DFT results

Task: estimate the DFT-HSE06 result for arsenic at the oxygen position in monoclinic zirconium(IV) oxide in P21/c, No. 14 (O site, CN = 3 (Zr), d_avg = 2.09 Å, M = 0 μB (q = +1), 1 μB (q = 0), metastable at q = +1) (remark: it has rearranged away from the named sites; one charge is never the lowest (negative U); the carrier changes its orbital on the way; such barriers missed their lab check, and real ones can be far lower).
Answer: Marcus activation energy for electron capture by the defect in charge state +1 0.00 eV

Task: estimate the DFT-r2SCAN result for carbon at the oxygen position in hafnium zirconate in Pc, No. 7 (on the O sublattice with 2 Hf and 2 Zr neighbours, average bond length 2.19 Å, total magnetization 1 μB for q = -1 and 0 μB for q = -2) (remark: one charge is never the lowest (negative U); the host also self-traps holes; such barriers missed their lab check, and real ones can be far lower).
Answer: hole capture barrier from Marcus theory (initial charge state -2) 0.42 eV

Q: What does HISS give for the vacancy-magnesium pair (V_Si–Mg_Si) in 4H-carborundum (both on k sites of Si, spin moment 1 μB in charge state +1 and 0 μB in charge state 0) (remark: the spin is unsure; may be a broken-symmetry spin state; the same atoms are lower as another defect; such barriers missed their lab check, and real ones can be far lower)?
A: The hole capture barrier from Marcus theory (initial charge state 0) is 0.00 eV.

Q: What does DD-r2SCAN give for Ca on Hf's site next to interstitial H in monoclinic HfO2 in P21/c (net spin 0 μB at charge +1 and 1 μB at charge 0, in a metastable form at charge 0) (remark: one charge is never the lowest (negative U); the carrier changes its orbital on the way; one vibration describes it poorly; the host also self-traps holes; from an extrapolated curve; such barriers missed their lab check, and real ones can be far lower)?
A: The hole capture barrier from Marcus theory (initial charge state 0) is 0.42 eV.

Q: What does DFT-HSE06 give for scandium at the boron position in cubic boron monoarsenide in F-43m, No. 216 (spin magnetic moments of 1 and 0 μB in charge states +1 and 0, respectively) (remark: it has rearranged away from the named sites; other motions may carry the capture; from an extrapolated curve; such barriers missed their lab check, and real ones can be far lower)?
A: The Marcus activation energy for electron capture by the defect in charge state +1 is 0.90 eV.

Task: estimate the HISS result for iridium at the indium position in bixbyite diindium trioxide (at the In site with 6 O neighbors (average distance 2.18 Å), spin moment 3 μB in the +3 charge state and 2 μB in the +2 charge state) (remark: the carrier changes its orbital on the way; such barriers missed their lab check, and real ones can be far lower).
Answer: Marcus activation energy for electron capture by the defect in charge state +3 1.51 eV

Task: estimate the DD-r2SCAN result for bismuth at the silicon position in sinoite (disilicon dinitride oxide) (spin magnetic moments of 1 and 0 μB in charge states 0 and -1, respectively) (remark: such barriers missed their lab check, and real ones can be far lower).
Answer: hole capture barrier from Marcus theory (initial charge state -1) 0.99 eV

Task: estimate the DD-r2SCAN result for As on Si's site next to interstitial N in diamond cubic Si in Fd-3m (net spin 0 μB at charge +2 and 1 μB at charge +1) (remark: one charge is never the lowest (negative U); the pair isn't bound at some charges; other motions may carry the capture; such barriers missed their lab check, and real ones can be far lower).
Answer: Marcus activation energy for electron capture by the defect in charge state +2 1.58 eV

Q: What does DD-r2SCAN give for phosphorus at the oxygen position in rutile tin(IV) oxide in P42/mnm, No. 136 (net magnetization 0 μB (q = +7), 1 μB (q = +6), metastable geometry for q = +6) (remark: it has rearranged away from the named sites; one charge is never the lowest (negative U); an unsure charge correction; from an extrapolated curve; such barriers missed their lab check, and real ones can be far lower)?
A: The Marcus activation energy for electron capture by the defect in charge state +7 is 0.31 eV and the hole capture barrier from Marcus theory (initial charge state +6) is 0.28 eV.

Task: estimate the HISS result for the hydrogen-aluminum pair (H_i–Al_Si) in α-quartz silicon(IV) oxide in P3221, No. 154 (spin magnetic moments of 0 and 1 μB in charge states 0 and -1, respectively) (remark: one charge is never the lowest (negative U); other motions may carry the capture; one vibration describes it poorly; the carrier changes its orbital on the way; from an extrapolated curve; such barriers missed their lab check, and real ones can be far lower).
Answer: hole capture barrier from Marcus theory (initial charge state -1) 0.42 eV

Q: What does DFT-HSE06 give for nickel at the titanium position in antiferrodistortive strontium titanium trioxide (spin magnetic moments of 0 and 1 μB in charge states 0 and -1, respectively) (remark: one charge is never the lowest (negative U); the carrier changes its orbital on the way; depends on the cell's size; may include a distortion of the host itself; such barriers missed their lab check, and real ones can be far lower)?
A: The Marcus activation energy for electron capture by the defect in charge state 0 is 0.34 eV, the hole capture barrier Eb (classical, CCD, initial charge state q = -1) is 0.02 eV and the hole capture barrier from Marcus theory (initial charge state -1) is 0.02 eV.

Task: estimate the DFT-HSE06 result for the vacancy-lithium pair (V_O–Li_Ga) in beta-gallium sesquioxide (Ga site with 6 O neighbours at a mean 2.00 Å and O site with 3 Ga neighbours at a mean 1.87 Å, magnetic moment 1 μ_B at q = -1 and 0 μ_B at q = -2, metastable configuration at q = -1) (remark: one charge is never the lowest (negative U); the host also self-traps holes; such barriers missed their lab check, and real ones can be far lower).
Answer: hole capture barrier from Marcus theory (initial charge state -2) 0.28 eV